1. Gd2SiO5 (C2/c), (20-1) surface, ending in O over O: DFT-r2SCAN outer atoms move out from slab middle (O) -0.46 Å